{"compound": "an isolated pair of neutral Mn and W atoms", "system": "lowest electronic state found, classical scattering by the repulsive part of the potential, by centre-of-mass energy", "method": "scalar-relativistic LDA", "remark": "not checked against measurements", "momentum-transfer cross section (at 100 eV) [Å²]": 3.75, "momentum-transfer cross section (at 300 eV) [Å²]": 2.54, "momentum-transfer cross section (at 1000 eV) [Å²]": 1.51, "momentum-transfer cross section (at 3000 eV) [Å²]": 0.838}
{"compound": "near-interfacial V_O in an amorphous HfO2/Al2O3 bilayer, both layers amorphous", "system": "within a-HfO2, 3.0 Å beyond interface 2, first shell of 2 Hf", "method": "TASK", "remark": "one site in one model; shallow levels aren't counted; a lower structure may be missing", "stable charge with the Fermi level at the VBM of amorphous HfO2 [e]": 2, "stable charge with the Fermi level at the CBM of amorphous HfO2 [e]": 0.00}
{"compound": "Cl-for-Al substitution at the Σ3 (112)[1-10] STGB of L1_2 Al3Sc", "system": "1 solute atom per 1.64 nm²", "method": "RPBE", "remark": "not checked against measurements", "segregation energy from a substitutional site in bulk Al3Sc (negative if bound) (most stable site) [eV]": -1.22}
{"compound": "amorphous Al2O3 with 7.2 OH per nm²", "system": "reaction O-H* + Mo(PhEt)2 → O-Mo(PhEt)(PhEt·H)* (Mo(PhEt)2 = bis(ethylbenzene)molybdenum) at a full inhibitor layer of acetylacetone (enol) (bound by Hacac + OH* → C5H7O2* + H2O; 3.6 per nm²), 1.11 nm² cell", "method": "HSE06-D3(BJ)//r²SCAN+rVV10", "remark": "not checked against measurements; one patch of a glass that a learned potential made; the slab has a lower form", "reaction energy (from the separated reactants to the adsorbed products) [eV]": 2.85}